First-principles data

Compound & System & Method & Remark & E$_{t}$ − E$_{v}$ (+3/+2), a-InGaZnO$_{4}$ [eV] & E$_{t}$ − E$_{v}$ (+2/+1), a-InGaZnO$_{4}$ [eV] \\
\hline
H-decorated O vacancy near the interface of amorphous SiO$_{2}$ on amorphous InGaZnO$_{4}$ & 5.6 Å into the amorphous SiO2 from interface 2 & r²SCAN & one site in one model; a metastable level in HSE06; the passivant doesn't stay bonded at the defect; its depth differs with its charge; the same calculation in HSE06 missed its lab check & 1.27 & 0.52 \\